Simulation summary

| compound | symmetry | method | lithium uptake in atoms per formula unit |
|---|---|---|---|
| PbGa4O7 | Pmn21 | the filling of voids (a learned potential's choice of filling) | 1 |